Computed values

Calculations on the (0001) surface of Ni2Pt7 [P-31m] with RPBE yield a ΔE_H (RPBE) of -0.11 eV. Calculations on the (001) surface of Hf2NiGe2PS [P4/nmm] with the study of adsorption in HSE06+D4 (starting from r²SCAN's structures) yield an E_ads(H) from HSE06+D4 of 0.85 eV, an E_ads of CO (HSE06+D4) of -0.64 eV and a difference in adsorption energies (H minus CO) at the HSE06-D4 level of 1.49 eV. With r²SCAN, we obtain for V4CoNi3Cu4 [P2/m, #10] an energy above the convex hull of competing phases of 57 meV per atom and a N(E_F) of 0.68 per eV per atom. Calculations on GeNb3N4 [P-3m1, #164] with r²SCAN yield a rigidity modulus of 106 GPa and a Young's modulus of elasticity of 276 GPa. With evGW0 from r²SCAN, we obtain for YAl3C3 [P6_3/mmc, #194] a minimum vertical QP gap in eigenvalue-only self-consistent GW with fixed W (evGW0) of 1.78 eV. With r²SCAN+rVV10, we obtain for Li6ZnGeSi2Te2Se8 [C2] a volume per atom of 23.8 Å^3/atom. With r²SCAN+rVV10, we obtain for Cs3Sc8Zr4O8N8 [Cm, #8] a formation energy from the elements of -2.65 eV/atom. With r²SCAN, we obtain for pyrochlore Ho2Hf2O7 a rigidity modulus of 105 GPa and a Young's modulus of elasticity of 266 GPa. Calculations on the (11-1) surface of V5S8 [C2/m] with RPBE (remark: relaxed again into space group P-1) yield a ΔE_H (RPBE) of 0.06 eV. With r²SCAN, we obtain for Nb2B3 [Cmcm, #63] a volume per atom of 10.1 Å^3/atom. With r²SCAN, we obtain for the (10-12) surface of CrN2 [P63/mmc] (no spin) a work function of 4.36 eV. With r²SCAN+rVV10, we obtain for YBiS3 [Pnma, #62] a formation energy from the elements of -1.40 eV/atom.